DFT results

* Fr2UTe3O12 in R-3m, #166: r²SCAN D(E<sub>F</sub>) with spin-orbit interaction 0.09 per eV per atom
* RbTl<sub>3</sub>(SeO<sub>4</sub>)<sub>2</sub> in No. 164: r²SCAN average electron effective mass 0.50 m_0
* MoRh2Pd in Pmmn: r²SCAN Bader volume averaged over Mo sites 12.9 Å³, Bader volume averaged over Rh sites 14.8 Å³, Bader volume averaged over Pd sites 14.6 Å³
* Cs<sub>2</sub>CrCl<sub>5</sub> in No. 123: r2SCAN+U+rVV10 Bader volume averaged over Cs sites 36.2 Å³, Bader volume averaged over Cr sites 9.2 Å³, Bader volume averaged over Cl sites 30.2 Å³
* Zr<sub>3</sub>Zn<sub>4</sub>Sn<sub>2</sub> in No. 12: r²SCAN mean Bader effective charge Q<sub>B</sub> of Zr 1.27 e, mean Bader effective charge Q<sub>B</sub> of Zn -0.45 e, mean Bader effective charge Q<sub>B</sub> of Sn -1.01 e
* KBiMnBr<sub>6</sub> in No. 163: HSE calculated band gap E<sub>g</sub> 4.31 eV
* LaY<sub>4</sub>Sb<sub>5</sub> in No. 71: HSE calculated band gap E<sub>g</sub> 0.00 eV
* Ba3IrO7 in P4/mbm: r²SCAN bulk elastic modulus 84 GPa
* Mn<sub>2</sub>Zn<sub>5</sub> in No. 15: r²SCAN elastic stiffness C44 50.8 GPa, elastic stiffness C55 51.3 GPa, elastic stiffness C66 35.2 GPa, elastic stiffness C15 8.2 GPa, elastic stiffness C25 -6.7 GPa, elastic stiffness C35 3.1 GPa
* Y<sub>2</sub>TiSi<sub>2</sub> in No. 127: r²SCAN bulk elastic modulus 92 GPa
* Cs<sub>3</sub>O(NO<sub>2</sub>) in No. 108: r2SCAN shifted to the HSE06 gap calculated offset of the absorption onset above the band gap 0.03 eV, direct absorption onset at α = 10 μm⁻¹ 1.41 eV, direct-transition absorption coefficient α(589 nm) 3.2 per μm, theoretical maximum power conversion efficiency of a 0.5 μm thick solar cell from direct absorption 24.6 %
* Li<sub>2</sub>VWO<sub>6</sub> in No. 1: r2SCAN+U shifted to the HSE06 gap direct absorption onset at α = 1 μm⁻¹ 2.87 eV, calculated offset of the absorption onset above the band gap 0.13 eV, direct absorption onset at α = 10 μm⁻¹ 3.72 eV, direct-transition absorption coefficient α(589 nm) 0.00 per μm, theoretical maximum power conversion efficiency of a 0.5 μm thick solar cell from direct absorption 5.4 %